First-principles data

Compound  Symmetry  Functional  Result
Cu12GaGe3  P4/mmm  r²SCAN  hyperbolic spectral bandwidth Δ(ħω) 0.00 eV; interband ε<sub>2</sub> averaged over 800–2500 nm 32
La2HfIr4Ge3  P-4m2  r²SCAN  interband ε<sub>2</sub> averaged over 800–2500 nm 26
ZnAlF5·2H2O  Imma  r²SCAN  electron mass parallel to the a-axis 0.52 m₀; electron m* (∥ c) 0.54 m₀; b-axis electron effective mass 0.57 m₀
Ag<sub>4</sub>Zn<sub>2</sub>Al<sub>5</sub>  No. 12  r²SCAN  C46 -3.6 GPa